| compound | symmetry | method | remark | energy of mixing from AsS and AsO in the C2/m structure [meV/atom] |
|---|---|---|---|---|
| triclinic As₄SO₃ | P1 | LDA | doubtful: it includes the strain energy of another functional's geometry | 19.68 |